Calculated properties

formula & space group & method & in-plane (ab) hole effective mass [mₑ] & c-axis hole mass mh,c [mₑ] \\
\hline
Cs2Ba(SeO3)2 & R-3m & r²SCAN & 21 & 2.4 \\